First-principles data

formula & theory & remark & result \\
\hline
La(111) on KBr(110) (rock salt structure) & r2SCAN+rVV10 & - & interlayer distance at the interface 3.20 Å \\
CuPd (110) bonded to SiO$_{2}$ (111) (α-cristobalite type) & r2SCAN+rVV10 & - & interlayer distance at the interface 2.59 Å \\
Nb (110) bonded to γ-LiAlO2-structured LiAlO$_{2}$ (100) & r2SCAN+rVV10 & - & interlayer distance at the interface 2.03 Å \\
Au (001) bonded to orthorhombic perovskite-structured YAlO$_{3}$ (010) & r2SCAN+rVV10 & - & interlayer distance at the interface 2.38 Å \\
Bi (0001) bonded to rock salt-structured KCl (001) & r2SCAN+rVV10 & - & interlayer distance at the interface 3.48 Å \\
Sb (01-12)/1L HfS$_{2}$ junction & r2SCAN+rVV10 & - & equilibrium interlayer distance d$_{eq}$ 3.245 Å; vacuum-level shift ΔE$_{vac}$ upon sheet adsorption 0.924 eV \\
Cr (100)/1L SnS junction & r2SCAN+rVV10 & the sheet didn't stay whole & equilibrium interlayer distance d$_{eq}$ 1.561 Å \\
Cu (111) bonded to SiO$_{2}$ (111) (α-cristobalite type) & r2SCAN+rVV10 & - & interlayer distance at the interface 2.63 Å \\
Bi (0001) bonded to rock salt-structured ScN (001) & r2SCAN+rVV10 & - & interlayer distance at the interface 3.15 Å \\
Al(001) on MgF2(100) (rutile structure) & r2SCAN+rVV10 & - & interlayer distance at the interface 2.80 Å \\
Sn (100) bonded to matlockite-structured LaOCl (001) & r2SCAN+rVV10 & - & interlayer distance at the interface 3.18 Å \\
Mo(110) on Na2O(111) (antifluorite structure) & r2SCAN+rVV10 & - & interlayer distance at the interface 3.01 Å \\
Sn (100) bonded to rock salt-structured LiF (001) & r2SCAN+rVV10 & - & interlayer distance at the interface 3.31 Å \\
Sb (0001) bonded to scheelite-structured PbWO$_{4}$ (101) & r2SCAN+rVV10 & - & interlayer distance at the interface 2.90 Å \\
Sn (100) bonded to rutile-structured MgF$_{2}$ (100) & r2SCAN+rVV10 & - & interlayer distance at the interface 3.01 Å \\
monolayer ZrS2 on Sb(01-12) & r2SCAN+rVV10 & - & equilibrium interlayer distance d$_{eq}$ 3.189 Å; vacuum-level shift ΔE$_{vac}$ upon sheet adsorption 1.008 eV \\
In (101) bonded to Sr-terminated cubic perovskite-structured SrMoO$_{3}$ (001) & r2SCAN+rVV10 & - & interlayer distance at the interface 3.14 Å \\
Sb(0001) on TiO2(110) (rutile structure) & r2SCAN+rVV10 & - & interlayer distance at the interface 2.54 Å \\
MoO$_{3}$/Bi$_{2}$Te$_{3}$ vdW heterojunction & r2SCAN+rVV10 & unreliable, as it has next to no gap & van der Waals gap 2.948 Å \\
monolayer SnSe on Ta(100) & r2SCAN+rVV10 & the sheet didn't stay whole & equilibrium interlayer distance d$_{eq}$ 1.507 Å \\
Sb (0001) bonded to rhombohedral oxyfluoride-structured YOF (0001) & r2SCAN+rVV10 & - & interlayer distance at the interface 2.95 Å \\
Cu(111) on LiCl(001) (rock salt structure) & r2SCAN+rVV10 & - & interlayer distance at the interface 3.02 Å \\
Tl (0001) bonded to rock salt-structured MgO (001) & r2SCAN+rVV10 & - & interlayer distance at the interface 3.08 Å \\
Bi (0001) bonded to K-terminated cubic perovskite-structured KMgF$_{3}$ (001) & r2SCAN+rVV10 & - & interlayer distance at the interface 3.43 Å \\
Cd (0001) bonded to litharge-structured PbO (001) & r2SCAN+rVV10 & - & interlayer distance at the interface 3.45 Å \\
Ir (111) bonded to rock salt-structured NaF (001) & r2SCAN+rVV10 & - & interlayer distance at the interface 3.01 Å \\
Rh (111) bonded to orthorhombic perovskite-structured LaScO$_{3}$ (010) & r2SCAN+rVV10 & - & interlayer distance at the interface 1.67 Å \\
In(101) on BaO(001) (rock salt structure) & r2SCAN+rVV10 & - & interlayer distance at the interface 2.98 Å \\
Bi(0001) on BaO-ended BaTiO3(001) (cubic perovskite structure) & r2SCAN+rVV10 & - & interlayer distance at the interface 3.26 Å \\
Sb (0001) bonded to Pb-terminated tetragonal perovskite-structured PbTiO$_{3}$ (100) & r2SCAN+rVV10 & - & interlayer distance at the interface 3.40 Å \\
Sc (0001)/1L SnSe junction & r2SCAN+rVV10 & the sheet didn't stay whole & equilibrium interlayer distance d$_{eq}$ 1.854 Å \\
K (110) bonded to γ-LiAlO2-structured LiAlO$_{2}$ (100) & r2SCAN+rVV10 & - & interlayer distance at the interface 2.01 Å \\